According to GGA-PBEsol, a neutral Sn-on-Si antisite defect (site 4 of 4) in triclinic Ge2SiSn (space group No. 1) (supercell size: 32 atoms) has a calculated HOMO-LUMO gap of 0.000 eV.
At the MVS level, the tetragonal CoNbTi2(110) surface (space group No. 123) (4.2 Å thick layer) shows a work function of 4.15 eV.
At the HSE level, the hexagonal AlNSiTi(10-10) surface (space group No. 186) (12.3 Å thick layer) (remark: doubtful: this k-mesh is coarse for a metal) shows a work function of 3.64 eV.
According to r2SCAN+rVV10, a substitutional Ru impurity at the Co site in tetragonal CoPd2Pt9 (space group No. 123) (1/4 substitution) (remark: not the ground state; doubtful) has a total magnetization of the cell of 16.32 μ_B.
At the MS1 level, SrGaTaO5 (space group C2/c) shows a strong-absorption onset (α = 10 μm⁻¹) of 4.756 eV, a reflectivity at 589 nm of 11.98 %, an index of refraction n for 589 nm light of 2.059, an extinction coefficient at 589 nm of 0.000, an index of refraction n for 193 nm light of 1.784 and an extinction coefficient at 193 nm of 1.131.
At the rev-vdW-DF2 level, a two-dimensional (2D) nanosheet of trigonal Al2Br3P3Si2 (space group No. 157) (layer count 1) (remark: doubtful) shows an E_vac − E_VBM of 6.33 eV.
According to r²SCAN, a neutral vacancy on the Se sublattice in tetragonal Be2SeTe (space group No. 115) (supercell size: 32 atoms) has a calculated width of the largest electronic gap close to E_F of 1.798 eV and a calculated HOMO-LUMO gap of 1.798 eV.
At the r²SCAN level, As substituting for Ge in Sr3Ga2GeSi (space group C2) (1 in 5) shows a length of lattice vector a of 6.355 angstrom, a lattice parameter b of 18.95 angstrom, a c lattice constant of 4.176 angstrom, a mean distance between the dopant and its 2 nearest neighbours of 2.600 angstrom and a relative change in volume per atom of -0.386 %.
At the HSE level, the (10-10) surface of AuBi (space group P63/mmc) (15.9 Å film) shows an electronic DOS in a window of about ±0.2 eV centered on the Fermi energy of 0.327 states/eV per atom.
At the GGA-PBEsol level, trigonal Ge2Nb3SiTi3 (space group No. 157) shows an electronic DOS in a window of about ±0.4 eV centered on the Fermi energy of 0.789 states/eV per atom.
According to HSE12s, a substitutional Mn impurity at the Co site in orthorhombic Co2La5Sn (space group No. 69) (1/8 substitution) has an electronic DOS in a window of about ±0.4 eV centered on the Fermi energy of 0.812 states/eV per atom, a spin polarization near E_F of -9.39 %, a total magnetization of the cell of 8.116 μ_B and a maximum site-projected spin moment of 4.088 μ_B.
According to r²SCAN, the orthorhombic OS2Sb2(100) surface (space group No. 36) (7.7 Å thick layer) has a specific surface energy of 0.24 J m⁻².